Calculated properties

With optB88-vdW, we obtain for monoclinic Bi3Cs3Te2SSe3 (Cm) (remark: doubtful) a hole mass (harmonic mean over directions) of 0.879 m_e.